DFT results

DFT-r2SCAN gives interstitial Au in CrB-type YSi (Cmcm) a binding energy (BE) of one additional Au atom of -2.08 eV, a change in cell volume induced by one extra gold atom of 25.6 Å^3 and a ΔM_tot of the cell on adding one Au atom of 0.00 Bohr magnetons.